scalar-relativistic ωB97M-V gives the isolated neutral Mg–K diatomic system (lowest-energy electronic solution found, vs. two non-interacting atoms) (remark: not checked against measurements) an interaction energy (0.125 Å apart) of 11416.2 eV, an interaction energy (0.15 Å apart) of 8346.1 eV, an interaction energy (0.2 Å apart) of 4832.0 eV, an interaction energy (0.25 Å apart) of 3035.2 eV, an interaction energy (0.3 Å apart) of 2048.2 eV and an interaction energy (0.35 Å apart) of 1471.1 eV.
ωB97M-V/SMD//B3LYP-D4 gives Si–N bond cleavage in the silicon nitride cluster model Si(OH)3-NHSiH3 by HF with H3PO4 in aqueous solution (3 extra explicit H2O, [preassociated etchant] = 1 M, associative mechanism) (remark: this method missed its lab check) an electronic energy of the reactant complex relative to the separated reactants of -40.3 kJ/mol, an electronic energy of the first transition state relative to the separated reactants (Si-F forms) of -31.3 kJ/mol, an electronic energy of the intermediate relative to the separated reactants (adduct) of -95.5 kJ/mol, an electronic energy of the second transition state relative to the separated reactants (Si-N breaks) of -78.5 kJ/mol and an electronic energy of the product complex relative to the separated reactants of -124.2 kJ/mol.
HSE06 on r2SCAN geometries gives an O atom (bonded to 1 In and 3 Zn; 3.63 Å from the defect) at an O vacancy (charge +2; the missing O was bonded to 2 In and 2 Zn; nearest metals In at 2.2 Å, Zn at 2.3 Å, Zn at 2.4 Å, In at 2.6 Å and Zn at 3.4 Å) in amorphous In-Zn oxide (In:Zn = 1:2) (remark: such values missed their lab check; a learned potential made the glass; includes a lasting rearrangement of the glass) a quadrupole coupling C_Q of ¹⁷O of 2.91 MHz.
RPBE//r2SCAN+rVV10 gives the reaction In* + 3 F* + 2 H(Me2amd)(g) → In vacancy + InF(Me2amd)2(g) + 2 HF(g) (Me2amd = N,N'-dimethylacetamidinate) at a top In atom (originally bonded to 6 F) on InF3 surface with (01-12) orientation (surface unit cell of 1.17 nm²) (remark: r2SCAN+rVV10 missed its lab check on which materials etch) an overall reaction energy per atom removed of 3.00 eV.
r2SCAN gives TiNiGe (#62) (at the r2SCAN equilibrium geometry, lattice constants ordered b < a < c) a product ρλ of resistivity and mean free path (constant mean free path, along a) of 189 ×10⁻¹⁶ Ω m², a product ρλ of resistivity and mean free path (constant mean free path, along b) of 82.3 ×10⁻¹⁶ Ω m², a product ρλ of resistivity and mean free path (constant mean free path, along c) of 134 ×10⁻¹⁶ Ω m² and a product ρλ of resistivity and mean free path (constant mean free path, from the conductivity's mean over directions) of 121 ×10⁻¹⁶ Ω m².
PBE0-D3(BJ) predicts that the gas-phase reaction Co(MeCp)(chd) → Co(chd) + MeCp (chd: 1,3-cyclohexadiene) (remark: not checked against measurements; a ground state's spin is unsure) has a bond dissociation enthalpy at 298 K of 386.1 kJ/mol and a reaction entropy at 298 K and 1 bar of 226 J/(mol K).
rev-vdW-DF2 gives CH3C(C)CH2 adsorbed on Si-terminated TaSi2(10-12) (remark: the surface itself rearranges) a net Bader charge on the adsorbate of -1.81 e, a work function change on adsorption (one adsorbate per 1.53 nm²) of -0.42 eV and a highest harmonic wavenumber of the adsorbate of 3019 cm-1.
ωB97M-V/SMD//B3LYP-D4 predicts that the aqueous cleavage of the Si-O bond of Si(OH)3-OAl(OH)3⁻ (a cluster model of a silicate of Al) by HF with H3O⁺ (3 extra explicit H2O, [preassociated etchant] = 1 M, associative mechanism) (remark: this method missed its lab check; includes the metal's uptake of water; the metal may hold too few waters; forms with a further bridge, which can be much lower, were left out) has a Gibbs energy of the fourth intermediate relative to the separated reactants (adduct, 25 °C) of -20.7 kJ/mol, a Gibbs energy of the fifth transition state relative to the separated reactants (Si-O breaks, 25 °C) of -13.9 kJ/mol and a Gibbs energy of the product complex relative to the separated reactants (25 °C) of -24.8 kJ/mol.
HSE06 gives In on Hf's site in monoclinic HfO2 (P21/c) (charge +1, spin 1, about C1 symmetry, nucleus: In with 7 O at 2.08 to 2.50 Å, part of the defect, 2.21 Å from the atom with the most spin) (remark: a lower, rearranged state exists; the isotropic part lacks core polarization) a principal ¹¹⁵In hyperfine value (smallest in size) of -102 MHz, a principal ¹¹⁵In hyperfine value (middle in size) of -106 MHz and a principal ¹¹⁵In hyperfine value (largest in size) of -108 MHz.
ωB97X-D3(BJ) gives gaseous TaOCl2⁻ (singlet, anion of: dichlorooxotantalum) a zero-point energy of 0.129 eV.
HSE06 predicts that boron replacing carbon complexed with boron replacing silicon (B_C–B_Si) in 4H-silicon carbide (4H polytype, charge -1, spin 1/2, on the hexagonal site of Si and the quasi-cubic site of C, about Cs symmetry, nucleus: Si with 4 C at 1.89 to 1.92 Å, 3.05 Å from the atom with the most spin) (remark: the isotropic part lacks core polarization) has a principal ²⁹Si hyperfine value (smallest in size) of -7.97 MHz, a principal ²⁹Si hyperfine value (middle in size) of -8.89 MHz and a principal ²⁹Si hyperfine value (largest in size) of -15.6 MHz.
LDA on r2SCAN geometries gives the hexagonal stacking band of 4 layers on (111) in cadmium selenide (CdSe) (#216) (for the two interfaces together) (remark: not checked against measurements) a fault energy of 12.2 mJ/m².